Simulation summary

formula & symmetry & system & method & result \\
\hline
CsScO$_2$ & Pna2$_1$ & gap: G0W0 & the Bethe-Salpeter equation (on r2SCAN's bands) & binding energy of the lowest singlet exciton by the Bethe-Salpeter equation 0.482 eV; separation of the lowest singlet from the first that isn't dark 240 meV; height of the lowest singlet exciton above the lowest triplet 40.2 meV \\
cubic LaH$_2$ & - & - & r2SCAN+rVV10 & magnetic moment 0.00 μB/atom \\
LaIrGeO & P4/nmm & - & r²SCAN & calculated band gap 0.00 eV \\
TlFeS$_2$ & P4$_2$/mmc & - & r2SCAN+rVV10 & density-of-states mass of the electrons 1.67 mₑ; electron mass in the lightest direction 1.10 mₑ; electron mass in the heaviest direction 2.18 mₑ; electrons' distance to the next band at their edge 0.01 eV; density-of-states mass of the holes 3.33 mₑ; hole mass in the lightest direction 0.91 mₑ \\
CaHgSn & P6$_3$mc & temperature: 300, doping: 20 & a constant relaxation time in r2SCAN with spin-orbit coupling & Seebeck coefficient with 10²⁰ electrons per cm³ at 300 K from the bands alone -42 μV/K; Seebeck coefficient with 10²⁰ holes per cm³ at 300 K from the bands alone -21 μV/K \\
KSi$_4$(SeH)$_3$Se$_7$ & P$\bar{1}$ & - & r2SCAN+rVV10 & bulk modulus 10 GPa \\
CoAsS & Pca2$_1$ & temperature: 300 & Boltzmann equation in r2SCAN & mean lattice thermal conductivity in r2SCAN at 300 K 29.5 W/(m K) \\
CsSrPS4 & Pnma & - & DD-r2SCANH with spin-orbit coupling & excess of the least direct gap over the band gap by DD-r2SCANH 0.00 eV \\
CaGaAlAs2 & R3m & - & r2SCAN+rVV10 & density 4.17 g/cm³; energy above competing phases 28 meV/atom; cohesive energy 3.83 eV/atom \\
Sr$_2$(CN$_2$)Cl$_2$ & C2/m & - & r²SCAN & density 3.20 g/cm³; energy above competing phases -38 meV/atom; cohesive energy 5.16 eV/atom \\
Rb$_2$NaTlI$_6$ & Fm$\bar{3}$m & - & r2SCAN+rVV10 & hole mass in the heaviest direction 1.33 mₑ; holes' distance to the next band at their edge 0.00 eV; electrons' least distance to the next band, among the states near their edge 3.86 eV; holes' least distance to the next band, among the states near their edge 0.00 eV; distance from the electrons' edge to the other spin's 0.00 eV; distance from the holes' edge to the other spin's 0.00 eV \\
Nb$_2$CS MAX phase & P6$_3$/mmc & - & GGA-PBEsol & coherence length without defects 96 nm; product of λ and the phonons' mean square energy 672 meV²; spread of the superconducting gap over the Fermi surface 32 %; London penetration depth without defects 49 nm; logarithmic mean energy of the phonons that couple 23.3 meV \\